Calculated properties

We ran r²SCAN on RaBaNi2O6 (P-6m2) and found that its scattering efficiency S of the strongest band at Raman shifts above 50 cm⁻¹ is 1167.6 10⁻⁹ per cm and steradian, its differential Raman cross-section per unit volume summed over all non-LO lines above 50 cm⁻¹ is 3340.4 10⁻⁹ per cm and steradian, its area fraction of the strongest peak in the Raman spectrum is 35 % and its frequency of the highest optical mode at q = 0 neglecting LO–TO splitting is 644 cm^-1.